First-principles data

- Mg3Cd5Se2Te6 (space group R3m, no. 160): LDA lattice constant a 4.448 Å, lattice constant c 87.00 Å
- (10-10)-oriented Hf2TiN3 surface (space group P-3m1, no. 164), 8.1 Å film: PET-OMAD-S (machine-learned potential) surface energy 2.87 J/m2